{"compound": "CeNi2B2C", "space_group": "I4/mmm", "method": "DFT-r2SCAN", "volume per atom [Å^3/atom]": 11.1}
{"compound": "F6 Pb2 Sn1", "space_group": "Fmm2", "method": "DFT-r2SCAN", "volume per atom [Å^3/atom]": 17.4}
{"compound": "I3 Pr8 Ru4", "space_group": "R-3m", "method": "DFT-r2SCAN", "volume per atom [Å^3/atom]": 33.0}
{"compound": "Ca3 Te10 Th2 Y2", "space_group": "P-3m1", "system": "nonmagnetic calculation", "method": "r²SCAN+rVV10", "volume per atom [Å^3/atom]": 35.7}